Simulation summary

formula, space group, functional, remark, total magnetic moment per atom [μB per atom]
LiAuAl2, Fm-3m, r2SCAN meta-GGA, -, 0.00
MgSnGeO5, C2/c, HSE06 hybrid DFT, -, 0.00
LiPd4InSi, P4/mmm, r2SCAN meta-GGA, -, 0.00
ordered CsSn0.5Ge0.5I3, Amm2, r2SCAN+rVV10, -, 0.00
CsAgBi3, I4mm, r2SCAN meta-GGA, -, 0.00
HoTl2In5, P4/mmm, r2SCAN meta-GGA, 4f moments left out, 0.00
GaHTe, Cmc21, r2SCAN+D4, -, 0.00
Na2Be(CN2)2, Pn-3m, DFT (PBEsol), -, 0.00
Hf3CN2, Immm, DFT (PBEsol), -, 0.00
TiMoSn, Cmcm, r2SCAN meta-GGA, -, 0.03
ordered Hf0.5Zr1.5Sb, P-4m2, DFT (PBEsol), -, 0.00
RbHg2AsBr2, Amm2, r2SCAN+rVV10, -, 0.00
ErMgGa3, Imma, r2SCAN meta-GGA, 4f moments left out, 0.00
Y2Os2I, R-3m, r2SCAN+rVV10, -, 0.00
AsTeI, C2/m, r2SCAN+D4, -, 0.00
Ba2ZnBr3Cl3, P3, r2SCAN+rVV10, -, 0.00
CsCd4AsS3, P3m1, r2SCAN+rVV10, -, 0.00
Sr2Au2GaSi, P-6m2, r2SCAN meta-GGA, -, 0.00
Sr3GeSe3S, R3m, r2SCAN+rVV10, -, 0.00
ScCuZnP2, P3m1, r2SCAN meta-GGA, -, 0.00
YAcCF2, P3m1, r2SCAN+rVV10, -, 0.00
K7Li8Sb3, P-3m1, r2SCAN meta-GGA, -, 0.00
Cs2SnP2O7, P4bm, r2SCAN+rVV10, -, 0.00
BaAl4O7, P-31c, r2SCAN+rVV10, -, 0.00